First-principles data

When the gas-phase reaction Co(acac)2 + BCl3 → Co(acac)Cl + BCl2OC(CH3)(CHC(CH3)(O)) (acac: acetylacetonate) is calculated with ωB97X-D3(BJ), the length of the new cobalt–chlorine bond in the first reaction product is 2.14 Å, the Co-Cl Mayer BO (bond formed, product 1) is 1.01, the Hirshfeld charge of Co in the first product is 0.42 e, the length of the newly formed B–O bond in the second product is 1.50 Å, the MBO(B–O) for the new bond in the second product is 1.82 and the Hirshfeld charge on B in the second product is 0.14 e.

When the formation of Co(SiClF2)Cl from CoCl2 and SiF2 via gas-phase insertion is calculated with ωB97X-D3(BJ), the first reactant's reacting Co–Cl bond length is 2.09 Å, the Mayer bond order of the reacting Co-Cl bond in the first reactant is 1.13 and the atomic charge of Co in the first reactant from Hirshfeld population analysis is 0.44 e.